crystal; case; theory; remark; Fermi level above the 4H-SiC VBM at which charge states 0 and -1 have equal formation energy [eV]; 0/-1 transition level below the CBM of 4H-SiC [eV]; Fermi level above the amorphous SiO2 VBM at which charge states 0 and -1 have equal formation energy [eV]; trap depth below the conduction band of amorphous SiO2, 0/-1 transition [eV]; Fermi level above the 4H-SiC VBM at which charge states -1 and -2 have equal formation energy [eV]; -1/-2 transition level below the CBM of 4H-SiC [eV]
interstitially incorporated C close to where the SiO2 film meets the 4H-SiC(11-20) substrate; interface 2, site 0.7 Å inside 4H-SiC, bonding (1C, 3Si) at +2 and (1C, 3Si) at -2; HSE06; "one site in one model; a metastable level; includes a wider rearrangement of the stack; the defect moves or rebonds away from this site; not converged with the cell's size; this method missed its lab check"; 2.93; 0.21; 5.04; 2.44; 2.06; 1.07